First-principles data

When Hf-site Fe in monoclinic HfO₂ [P2₁/c] (total magnetic moment 4 μB for q = 0 and 5 μB for q = -1) is calculated with DFT (r2SCAN) (remark: the spin is unsure; the host also self-traps holes; from an extrapolated curve; such barriers missed their lab check, and real ones can be far lower), the classical capture barrier from the configuration-coordinate curves (hole capture at charge -1) is 0.02 eV and the Marcus capture barrier (hole capture at charge -1) is 0.03 eV.